Simulation summary

HfTiSi2 (hafnium titanium silicide) (P2_1/m) by DFT-PBEsol => formation enthalpy -0.85 eV atom⁻¹
MgZnO2 (magnesium zinc oxide) (Cm), N substituting for O (N_O) (site 5 of 6), 5.56% N by DFT (LDA) => cell spin magnetic moment 1 Bohr magnetons, maximum site-projected spin moment 0.715 Bohr magnetons
MoSi2-type Hf2Cu (I4/mmm) by DFT-PBEsol => electronic density of states near the Fermi level (within about 0.2 eV) 0.485 states/eV per atom, average Fermi velocity 4.334 10⁵ m/s
BaSrHfTiO6 (Pmmm) by RPBE (remark: doubtful: it includes the strain energy of another functional's geometry) => formation enthalpy -2.98 eV atom⁻¹
SrCl2 (strontium chloride), slab cut parallel to the (010) plane, about 13 Å thick, with I for the outermost Cl by LAK => conduction band minimum below the vacuum level 2.73 eV
α-Co, (10-10) face, 10.8 Å film by DFT-PBEsol => electronic density of states near the Fermi level (within about 0.2 eV) 0.955 states/eV per atom, spin polarization P close to the Fermi level -68.60 %, maximum site-projected spin moment 1.791 Bohr magnetons
AlB2P3 (Cmc2_1), Hg substituting for Al (Hg_Al), 1 in 12 by hybrid DFT (HSE06) => calculated largest energy gap near the Fermi level 1.337 eV, calculated ε(lowest unoccupied) − ε(highest occupied) 0.000 eV, maximum site-projected spin moment 0.075 Bohr magnetons
CrB-type ZrSi by DFT-PBE => electronic density of states near the Fermi level (within about 0.2 eV) 0.276 states/eV per atom
monoclinic AlNbO4 (C2/m), (100) face, 17.5 Å film by hybrid DFT (HSE06) => valence band maximum below the vacuum level 8.74 eV
CsAsF6 (R-3), (11-20) face, 11.1 Å film by HSE06@PBE => conduction band minimum below the vacuum level 2.86 eV
Ga2PAs (P-4m2), (100) face, 17.7 Å film by PBEsol+D3 => valence band maximum below the vacuum level 4.93 eV
fluorite-type CoSi2 (Fm-3m), (111) surface, 12.3 Å film by DFT-PBE => electronic density of states near the Fermi level (within about 0.2 eV) 0.523 states/eV per atom
Bi2Se3 (Pnma), (100) surface, 17.5 Å film by WC => valence band maximum below the vacuum level 5.27 eV
NbSe2 (niobium selenide), 2D sheet by DFT-PBE => work function 5.52 eV
Ti2Nb3N5 (titanium niobium nitride) (P-6m2) by rSCAN => electronic density of states near the Fermi level (within about 0.4 eV) 0.431 states/eV per atom
intermetallic RuCuAl4 (R-3m), (11-20) face, 6.2 Å film by DFT-PBE => nearest-neighbor distance averaged over all atoms 2.484 Å, slab thickness between the outermost nuclei 4.295 Å, min. internuclear distance 2.453 Å
Na2MgSe2 (sodium magnesium selenide) (Ibam), As substituting for Se (As_Se), 1 in 12 by HSE06@PBE => calculated largest energy gap near the Fermi level 1.322 eV, calculated ε(lowest unoccupied) − ε(highest occupied) 0.987 eV, cell spin magnetic moment 1 Bohr magnetons, maximum site-projected spin moment 0.252 Bohr magnetons
Sr2HfZrO6 (strontium hafnium zirconium oxide) (I4/m) by DFT-PBE => V/N 14.1 Å3/atom
PbSiGe2 (R3m), (11-20) face, 6.3 Å film by DFT-PBEsol => electronic density of states near the Fermi level (within about 0.2 eV) 0.438 states/eV per atom
CdHgSe2 (cadmium mercury selenide) (P3m1), (11-20) face, 8.7 Å film by DFT-PBE (remark: doubtful: it includes the strain energy of another functional's geometry) => specific surface energy 0.15 J/m^2
B1 AlN, (110) face, 5.7 Å film by DFT-PBEsol => nearest-neighbor distance averaged over all atoms 1.909 Å, slab thickness between the outermost nuclei 4.226 Å, min. internuclear distance 1.907 Å
TiP-type HfP (P63/mmc), (11-20) surface, 9.1 Å film by r2SCAN+D3(BJ) => specific surface energy 2.17 J/m^2
Al2In4As5P (P1) by PET-OMat-S (machine-learned potential) => V/N 26.8 Å3/atom
Hf2ZrSnO8 (hafnium zirconium tin oxide) (Cm) by SevenNet-l3i5 (machine-learned potential) => bulk modulus K 172 GPa